Simulation summary

Formula & Space group & System & Method & Contact hyperfine field at Fe [T] \\
\hline
La₁₂Fe₆Sn & Im3̄, no. 204 & element: Fe & r²SCAN, contact part & 14.0 \\
YFe2Ge2 & I4/mmm & element: Fe & r²SCAN, contact part & 8.1 \\
LuFeAl₂ & Cmcm, no. 63 & element: Fe & r²SCAN, contact part & 5.3 \\